First-principles data

MACE-MPA-0 (machine-learned potential) run on orthorhombic Pb2Mg2SeTe3 in Pmmm, no. 47 finished: bulk modulus = 43 GPa